[HSE06] ordered WSnTe₁.₅S₂.₅ in #1 (remark: doubtful: it includes the strain energy of another functional's geometry): formation energy from the elements = -0.1 eV/atom
[r²SCAN] TiNiP in Pnma, (001) surface, 6.9 Å film: near-EF spin polarization = 2.48 %, maximum site-projected spin moment = 0.935 Bohr magnetons
[LDA] Ta2TiPt2Se10 in P1, neutral Se interstitial, 30-atom cell, from the pure elements (remark: doubtful: it includes the strain energy of another functional's geometry): energy of formation = 1.2 eV
[PET-OMat-S (machine-learned potential)] ordered Y₂Ni₄Al₀.₅Ga₀.₅Ge₃ in #121: cell volume per atom = 16 Å³/atom
[vdW-DF-C09] HfCoGe(001) slab in #62, 7.1 Å thin film: average DOS within approximately ±0.2 eV of the Fermi level = 0.733 states/eV per atom
[PET-OMat-S (machine-learned potential)] Zr₃TiVGe₃ in #162, As_Ge defect, 1 out of 12: substitution energy E_sub = -0.5 eV
[HSE06] Rh₂InP in #59: average DOS within approximately ±0.2 eV of the Fermi level = 0.234 states/eV per atom
[HSE06] Ca2MgPt4Sn3 in P-4m2: average DOS within approximately ±0.4 eV of the Fermi level = 0.421 states/eV per atom
[MACE-MPA-0 (machine-learned potential)] Cd6Zn4Se2TeS7 in Pm: cell volume per atom = 25 Å³/atom
[HSE06] Zr₅Co₂Ga in #140, Cd_Ga defect, 1 out of 4 (remark: doubtful: it includes the strain energy of another functional's geometry): substitution energy E_sub = 1.5 eV
[HSE06] InSb2O4Br in P4/mmm, Cl substituting for Br, 1 in 4 (remark: doubtful: it includes the strain energy of another functional's geometry): substitution energy E_sub = -0.3 eV
[PBEsol] Cs₂AgFeCl₆ double perovskite(110) slab, 7.1 Å thin film (remark: not the ground state): ionization potential = 5.8 eV
[HSE06] In₃Al₃As₂Sb₄ in #8, Te_Sb defect (site 4 of 4), 6.25% Te-doped: computed maximum bandgap in the neighbourhood of the Fermi energy = 0.496 eV, computed HOMO-LUMO gap = 0.000 eV
[HSE06] SrCaHgP₂(110) slab in #36, 12.3 Å thin film: ionization potential = 3.4 eV
[HSE06] ordered Rb₀.₈K₀.₂I(001) slab in #139, 18.1 Å thin film: ionization potential = 6.3 eV
[r²SCAN] Nb₅Ru in #65 (remark: doubtful: two programs disagree under PBEsol): optical constant n at 589 nm = 3.320